{"compound": "monoclinic GaNi2Ba2", "space_group": "C2/c", "method": "r2SCAN meta-GGA", "Ni quadrupolar coupling magnitude [MHz]": 7.49, "highest NQR transition frequency for Ni [MHz]": 3.87, "Vzz at the Ga nucleus [×10²¹ V/m²]": -4.82, "asymmetry parameter of the electric field gradient at Ga": 0.44, "Ga quadrupolar coupling magnitude [MHz]": 19.9, "highest NQR transition frequency for Ga [MHz]": 10.3}
{"compound": "CaZn6Ge2", "space_group": "P4/mmm", "method": "r2SCAN meta-GGA", "Ge quadrupolar coupling magnitude [MHz]": 45.8, "highest NQR transition frequency for Ge [MHz]": 7.64}
{"compound": "Fe5Ga2Al", "space_group": "I4/mmm", "method": "r2SCAN meta-GGA", "Al quadrupolar coupling magnitude [MHz]": 5.50, "highest NQR transition frequency for Al [MHz]": 1.65}
{"compound": "KLiGaI3", "space_group": "P21/m", "method": "r2SCAN+rVV10", "Li quadrupolar coupling magnitude [MHz]": 0.036, "highest NQR transition frequency for Li [MHz]": 0.019, "Vzz at the Ga nucleus [×10²¹ V/m²]": -0.98, "asymmetry parameter of the electric field gradient at Ga": 0.12, "Ga quadrupolar coupling magnitude [MHz]": 4.07, "highest NQR transition frequency for Ga [MHz]": 2.04}
{"compound": "tetragonal TaLaN2S", "space_group": "P4mm", "method": "r2SCAN meta-GGA", "Ta quadrupolar coupling magnitude [MHz]": 3004, "highest NQR transition frequency for Ta [MHz]": 644, "Vzz at the N nucleus [×10²¹ V/m²]": -1.97, "asymmetry parameter of the electric field gradient at N": 0.19, "N quadrupolar coupling magnitude [MHz]": 0.973, "highest NQR transition frequency for N [MHz]": 0.775}
{"compound": "tetragonal Pd9Sc2Ca", "space_group": "P4/mmm", "method": "r2SCAN meta-GGA", "Sc quadrupolar coupling magnitude [MHz]": 0.471, "highest NQR transition frequency for Sc [MHz]": 0.101}
{"compound": "monoclinic PaLaSr2O6", "space_group": "P2_1/c", "method": "r2SCAN meta-GGA", "La quadrupolar coupling magnitude [MHz]": 35.8, "highest NQR transition frequency for La [MHz]": 7.49, "Vzz at the Pa nucleus [×10²¹ V/m²]": 15.7, "asymmetry parameter of the electric field gradient at Pa": 0.45}
{"compound": "trigonal V2CoBaNa2O8", "space_group": "P-3", "method": "r2SCAN+U", "Ba quadrupolar coupling magnitude [MHz]": 87.8, "highest NQR transition frequency for Ba [MHz]": 43.9, "Vzz at the Co nucleus [×10²¹ V/m²]": 9.48, "asymmetry parameter of the electric field gradient at Co": 0.27, "Co quadrupolar coupling magnitude [MHz]": 96.3, "highest NQR transition frequency for Co [MHz]": 20.5}
{"compound": "monoclinic Pd3NiTiZr2As4", "space_group": "Pm", "method": "r2SCAN meta-GGA", "Ni quadrupolar coupling magnitude [MHz]": 4.72, "highest NQR transition frequency for Ni [MHz]": 2.36}
{"compound": "PdPtBi2", "space_group": "P-3m1", "method": "r2SCAN meta-GGA", "Bi quadrupolar coupling magnitude [MHz]": 36.6, "highest NQR transition frequency for Bi [MHz]": 6.10}
{"compound": "hexagonal Sr3N", "space_group": "P6_3/mcm", "method": "r2SCAN+rVV10", "N quadrupolar coupling magnitude [MHz]": 1.20, "highest NQR transition frequency for N [MHz]": 0.900}
{"compound": "monoclinic C16H14I2N2", "space_group": "P2_1/c", "method": "r2SCAN+rVV10", "I quadrupolar coupling magnitude [MHz]": 1845, "highest NQR transition frequency for I [MHz]": 552}
{"compound": "orthorhombic Pu2LiRbS4", "space_group": "Cmcm", "method": "r2SCAN meta-GGA", "Li quadrupolar coupling magnitude [MHz]": 0.062, "highest NQR transition frequency for Li [MHz]": 0.031}
{"compound": "monoclinic TcCaCl6", "space_group": "C2/m", "method": "r2SCAN+rVV10", "Tc quadrupolar coupling magnitude [MHz]": 4.31, "highest NQR transition frequency for Tc [MHz]": 0.717}
{"compound": "monoclinic ZnCu2Ca8", "space_group": "Cm", "method": "r2SCAN meta-GGA", "Zn quadrupolar coupling magnitude [MHz]": 3.50, "highest NQR transition frequency for Zn [MHz]": 1.05}
{"compound": "rhombohedral K8H3Br4Cl", "space_group": "R-3m", "method": "r2SCAN+rVV10", "Cl quadrupolar coupling magnitude [MHz]": 2.17, "highest NQR transition frequency for Cl [MHz]": 1.08}